Computed values

N-terminated rock-salt TaN(111) / C54 TiSi2(001) junction, named from the bottom of the stack upward, surface meshes matched 7:3, strained up to 0.3% to fit, 18° angle between close-packed rows of adjacent crystals, a and c taken as the shortest and longest axes | LAK + Landauer transport (remark: the same calculation in r2SCAN missed its lab check on sharp joins of pure metals; an idealized interface) | resistance-area product 3.52 fΩ m² | ⟨R⟩ for electrons incident from the bottom TaN 87.5 % | mean R for electrons entering the interface from the upper TiSi2 61.3 % | specific Landauer conductance (per unit area) 0.2110 ×10¹⁵ S/m²